Simulation summary

## Cu3Au-type HfPt3
LDA results
minimum optical phonon frequency ω_min at the Γ point (imaginary modes negative): 119.0 cm^-1

## ordered Hf0.5Ti0.5SiS4 (space group I-4m2), ε_[100] = -2.25%, uniaxial
r2SCAN+D3(BJ)-ATM results
minimum optical phonon frequency ω_min at the Γ point (imaginary modes negative): -62.86 cm^-1
orientationally averaged electronic relative permittivity εr,∞: 9.657
static refractive index n(0) averaged over directions: 3.108

## Pt6SnPb5 (space group R32)
r2SCAN results
minimum optical phonon frequency ω_min at the Γ point (imaginary modes negative): 54.12 cm^-1

## V2Pt (space group Fmmm)
HSE06 results
minimum optical phonon frequency ω_min at the Γ point (imaginary modes negative): 128.8 cm^-1

## ordered MgS0.8Te0.2 (space group I-4m2), (001) plane strained biaxially by -1%
SG4 results
minimum optical phonon frequency ω_min at the Γ point (imaginary modes negative): 43.02 cm^-1
orientationally averaged electronic relative permittivity εr,∞: 4.570
static refractive index n(0) averaged over directions: 2.138
optical birefringence (extraordinary minus ordinary): -0.004

## Pd2B (space group P63/mmc)
PBEsol results
minimum optical phonon frequency ω_min at the Γ point (imaginary modes negative): 45.53 cm^-1

## CaTa2O6 (calcium metatantalate) (space group P4/mmm)
SevenNet-l3i5 (machine-learned potential) results
minimum optical phonon frequency ω_min at the Γ point (imaginary modes negative): -59.38 cm^-1

## Tl4AgBr3I2 (space group C2/m)
PET-MAD-S 1.6 (machine-learned potential) results
minimum optical phonon frequency ω_min at the Γ point (imaginary modes negative): -27.20 cm^-1

## Sr2LiSi (space group Amm2)
PBEsol results
minimum optical phonon frequency ω_min at the Γ point (imaginary modes negative): 87.25 cm^-1
electron-phonon coupling parameter: 0.437
300 K electron mean free path: 3.192 nm

## FeRhCoSi (space group F-43m), ε_[001] = -2%, uniaxial
r2SCAN results
minimum optical phonon frequency ω_min at the Γ point (imaginary modes negative): 210.4 cm^-1

## MgFeGa (space group I4mm)
HISS results
remark: not the ground state; doubtful: it relaxed to a cell whose proportions differ from the given one's by over 8%
minimum optical phonon frequency ω_min at the Γ point (imaginary modes negative): 149.1 cm^-1

## WC-type zirconium monotelluride, ε_[11-20] = -1.5%, uniaxial
r2SCAN results
minimum optical phonon frequency ω_min at the Γ point (imaginary modes negative): 198.3 cm^-1